First-principles data

According to LAK on r2SCAN geometries, an In atom (bonded to 6 O; 3.93 Å from the defect) at an O vacancy with one H 2.1 Å away (charge -1; as H on metal; the missing O was bonded to 1 Ga and 3 Zn; the metals nearest to the vacant site are Ga at 1.5 Å, Zn at 1.7 Å, Zn at 1.8 Å, Zn at 2.0 Å and Zn at 3.3 Å) in a-InGaZnO (In:Ga:Zn = 1:1:2) (remark: such values missed their lab check, which had only other elements; a learned potential made the glass; it may ionize in a larger cell; metals trap two of the electrons, and in HSE06 such forms are almost never as stable as charge +1) has a QCC C_Q for In-115 of -228 MHz.
According to r2SCAN meta-GGA, an arsenic dangling bond with two Ga neighbours and one Al neighbour plus an added Cl atom, near an Al2O3/GaAs(001) (As-terminated) interface (1.0 Å into the GaAs from interface 2, the lower As-terminated (001) face of GaAs against Al2O3) (remark: one site in one model; shallow levels aren't counted; a lower structure may be missing; the passivant also bonds to other atoms) has a thermodynamically stable charge state for all Fermi levels in the GaAs gap of 0.00 e.
According to binary-encounter-Bethe (BEB) theory on G0W0 levels//ωB97X-D3(BJ), gaseous SiFBr2I (name: dibromofluoroiodosilane) (remark: not checked against measurements) has a Maxwellian electron-impact ionization rate coefficient at T_e = 2 eV of 4.8e-16 m³/s, a Maxwellian electron-impact ionization rate coefficient at T_e = 3 eV of 4.1e-15 m³/s, a Maxwellian electron-impact ionization rate coefficient at T_e = 5 eV of 2.6e-14 m³/s and a Maxwellian electron-impact ionization rate coefficient at T_e = 10 eV of 1.3e-13 m³/s.
According to HSE06 hybrid DFT, C on the O site adjacent to the Cu interstitial in monoclinic hafnium(IV) oxide (space group P2_1/c, monoclinic) (charge 0, spin 1/2, on the O site with 4 Hf at a mean 2.20 Å, about C1 symmetry, nucleus: O with 3 Hf at 2.05 to 2.14 Å, 2.9 Å from the atom with the most spin) has an isotropic hyperfine parameter a for ¹⁷O of -8.67 MHz, an A_dip(¹⁷O) (A∥ = A_iso + 2A_dip) of -4.06 MHz, a nuclear quadrupole coupling constant of ¹⁷O of 0.82 MHz, a η of 0.76, a Voronoi spin population of the atom of 0.027 electrons and a net s-electron spin within the atom's projector augmented-wave sphere of 0.001 electrons.
At the r2SCAN meta-GGA level, common salt (space group Fm-3m, cubic) (in tension along [111], other stresses relaxed) (remark: past the first instability in r2SCAN) shows a volume strain ε_V in tension at ε = 52.5% of 53.8 %, a volume strain ε_V in tension at ε = 55% of 58.4 %, a volume strain ε_V in tension at ε = 57.5% of 63.4 % and a volume strain ε_V in tension at ε = 60% of 68.7 %.
At the HSE06 on r2SCAN geometries level, an In atom (bonded to 5 O; 2.85 Å from the defect) at interstitial H (charge -1; as a hydroxyl; nearest metals Zn at 2.3 Å, Zn at 2.7 Å, Zn at 2.7 Å, Ga at 2.8 Å and In at 2.8 Å) in amorphous In-Ga-Zn oxide (In:Ga:Zn = 1:1:4) (remark: such values missed their lab check, which had only other elements; a learned potential made the glass; metals trap two of the electrons, and in HSE06 such forms are almost never as stable as charge +1; includes a lasting rearrangement of the glass) shows a QCC C_Q for In-115 of -222 MHz.
According to PBEsol on rescaled r2SCAN geometries, the substitutional-interstitial W-H pair (W on the Mo site) in molybdenum (space group Im-3m, cubic) (108-site supercell, 1.84 Å apart, sharing 2 host neighbours, H beside 3 Mo) (remark: not checked against measurements) has an E_bind (> 0 attractive, < 0 repulsive) of -0.070 eV.
At the DD-PBE0 on HSE06 geometries level, O on the P site adjacent to Zn on the Ga site in zinc-blende gallium monophosphide (space group F-43m, cubic) (charge -1, spin 1/2, about Cs symmetry, nucleus: Ga with 3 P at 2.38 to 2.39 Å, with the most spin) (remark: this charge is never the stable one) shows a Voronoi spin population of the atom of 0.350 electrons.
According to HSE06 ΔSCF, an O atom (bonded to 1 N at 1.31 Å and 2 In at 2.26 to 2.34 Å; bonded to the added N; 1.7 Å into the amorphous In2O3 from the interface) at an O vacancy with 2 N in place of 2 O beside it (charge +5; spin moment 1 μB; 0.7 Å into the amorphous In2O3 from the interface) in a stack of amorphous In2O3 capped with amorphous HfO2 (remark: atoms' shifts narrowly missed their lab check; one small model of the interface; the mean of any spin-split line; includes a wider rearrangement of the stack; an unsure alignment; atoms move off their sites; the defect has rebonded away from its first site) has an oxygen 1s binding energy minus its average over the interior of the amorphous In2O3 lacking the defect of 2.34 eV.
At the r2SCAN+rVV10 level, a gain peak (mostly the symmetric C-H stretch of CH2 bonded to two C) in the infrared difference spectrum (after less before, reacting groups only, field normal to the surface, 20 cm-1 line width) of the step N-H* + Ru(EtCp)(dmpd) → N-Ru(EtCp)* + Hdmpd (dmpd = 2,4-dimethylpentadienyl) on β-Si3N4(0001) functionalized with NH2 at 6.0/nm² and NH at 6.0/nm² (1.5 nm² cell) (remark: such values missed their lab check in r2SCAN+rVV10; the product may have lower forms) shows a harmonic frequency ω of 2978 cm^-1.
At the RPBE//rev-vdW-DF2 level, CNH2* → CNH* + H* on the Al-terminated Ni2Al3(10-11) surface shows a barrier height from the adsorbed reactant to the transition state of 1.73 eV.
According to r2SCAN meta-GGA, an O atom (bonded to 4 Zn; 3.14 Å from the defect) at an O vacancy holding two H (charge +2; as one H on metal and a hydroxyl; the missing O was bonded to 1 In and 3 Zn; nearest metals Zn at 1.7 Å, In at 1.9 Å, Zn at 2.2 Å, Zn at 2.7 Å and In at 3.3 Å) in non-crystalline In-Zn oxide of metal composition In:Zn = 1:2 (remark: not checked against measurements; a learned potential made the glass; without the cell's charged background, about 0.2 eV higher per unit of positive charge; with the core hole its sign may differ) has an O 1s binding energy shift in the initial-state approximation, relative to the O mean in the pristine film of 0.67 eV and an initial-state O 1s core-level binding energy shift relative to the same atom in the defect-free structure of 0.19 eV.
According to optB88-vdW//rev-vdW-DF2, the surface step Ru(CH3CH(CH2)CH3)Cl3* → Ru(CH3C(CH2)CH3)Cl3* + H* on the Al/Ru-terminated RuAl(110) slab (remark: this method puts whole depositions too far uphill) has a reaction energy relative to isolated adsorbed species, without coadsorbate interactions of -0.10 eV.
According to r2SCAN with semicore states, an O atom (bonded to 3 In at 2.06 to 2.13 Å) in amorphous In-Zn oxide (In:Zn = 2:1) (defect-free, quenched sample 3) (remark: such values missed their lab check; a learned potential made the glass) has a NQCC C_Q for ¹⁷O of 5.53 MHz.
At the r2SCAN+rVV10 level, ZrCl4 adsorbed on fluorinated bixbyite Y2O3(111), with 9.3 F per nm² (coverage 0.52 per nm², intact) (remark: not checked against measurements; one of several forms of this termination) shows a ΔE_ads (negative means binding) of -2.71 eV.
At the r2SCAN meta-GGA level, an O atom (bonded to 2 In and 1 Ga; 2.87 Å from the defect) at interstitial H (charge -1; as H on metal; nearest metals In at 1.8 Å, In at 2.8 Å, Zn at 2.9 Å, Ga at 3.2 Å and In at 3.2 Å) in amorphous In-Ga-Zn oxide (In:Ga:Zn = 10:1:1) (remark: such values missed their lab check; a learned potential made the glass; usually not the lowest form at this charge; includes a lasting rearrangement of the glass) shows a NQCC C_Q for ¹⁷O of 5.73 MHz and a quadrupole asymmetry parameter η of 0.38.
According to HSE06 on r2SCAN geometries, R3m InGaZnO4 with 25% of the Zn atoms replaced by B (3.1×10²¹ cm⁻³) (crystal with Ga and Zn in separate layers, periodic array of neutral dopants, at the undoped r2SCAN lattice, site symmetry m, no spin-orbit coupling) (remark: not checked against measurements; the host is distorted throughout the cell; another form is close in energy, and other methods may prefer it) has an E_F − E_C (undoped host with the same number of electrons in jellium) of 2.116 eV.
According to transition-state theory with Eckart tunneling on PW6B95-D3(BJ)//ωB97X-D3(BJ), the gas-phase oxidative addition Rh(C2H4)Cp + HF → RhH(C2H4)CpF (remark: the same calculation in ωB97M-V missed its lab check on rates; may be far slower at low pressure) has a log10 rate constant (cm3 molecule-1 s-1, 100 °C, high-P limit) of -16.6, a log10 rate constant (cm3 molecule-1 s-1, 200 °C, high-P limit) of -15.9, a log10 rate constant (cm3 molecule-1 s-1, 300 °C, high-P limit) of -15.4 and a log10 rate constant (cm3 molecule-1 s-1, 400 °C, high-P limit) of -15.0.
At the HSE06 hybrid DFT level, an added Se atom (bonded to 3 Si at 2.41 to 2.50 Å; 3.7 Å into the amorphous Si3N4 from the interface) at an N dangling bond (backed by two Si) with Se in place of the N (charge -2; 3.7 Å into the amorphous Si3N4 from the interface) in a stack of SiO2/Si3N4 (remark: one small model of the interface; atoms move off their sites) shows a Se IAO charge (ground state) of -0.36 e.
According to optB88-vdW//rev-vdW-DF2, the reaction CH3OH* → CH3* + OH* on Ru(10-15) precovered with 1.2 dmbd per nm² (1.69 nm² cell, dmbd: 2,3-dimethylbutadiene) (remark: the same calculation in rev-vdW-DF2 missed its lab check on clean surfaces' barriers) has a barrier height from the adsorbed reactant to the transition state of 1.31 eV, an E_a of the reverse step, with the products adsorbed apart as the reference of 2.75 eV and a saddle-point energy with respect to the gaseous reactant of 0.32 eV.
At the CCSD(T)//ωB97X-D3(BJ) level, the gas-phase reaction between IrH(CO)4 and SiCl2 yielding the insertion product Ir(SiHCl2)(CO)4 (remark: the same calculation in ωB97M-V missed its lab check on transition metals' reaction enthalpies) shows a ΔH_rxn at 298 K of -190.2 kJ/mol.
According to HSE06 hybrid DFT, Al on the Si site adjacent to the Li interstitial in low quartz (silicon(IV) oxide) (charge +1, spin 1/2, about C1 symmetry, nucleus: Si with 4 O at 1.60 to 1.64 Å, 3.85 Å from the atom with the most spin) (remark: HSE06, which gave the structure, may spread the hole too far; the isotropic part lacks core polarization) has a ²⁹Si isotropic hf coupling (A_xx + A_yy + A_zz)/3 of 4.89 MHz and a ²⁹Si anisotropic HFCC A_aniso (A∥ = A_iso + 2A_aniso) of -0.49 MHz.
At the transition-state theory on RPBE with r2SCAN+rVV10's prefactor level, a single Nb adatom at a densely packed step edge of W(110) (remark: the same calculation in r2SCAN+rVV10 missed its lab check on barriers) shows a hop frequency per pathway on the terrace at 25 °C of 21 s⁻¹, a hop frequency per pathway on the terrace at 100 °C of 3300 s⁻¹, a hop frequency per pathway on the terrace at 250 °C of 1e+06 s⁻¹ and a hop frequency per pathway on the terrace at 400 °C of 2.6e+07 s⁻¹.
At the rev-vdW-DF2//r2SCAN+rVV10 level, the etch step (*Si)(*SiH)2SiF + H2O2(g) → (*Si)(*SiH)SiF(OH) + *SiH(OH) (H2O2 breaking the Si-Si chain bond) on H-terminated Si(110) (one H per surface Si atom) (1.25 nm² cell) (remark: not checked against measurements) shows an E_ads = E(surface + reactant) − E(surface) − E(reactant) of -0.26 eV and an E(product) − E(separated reactants) of -3.91 eV.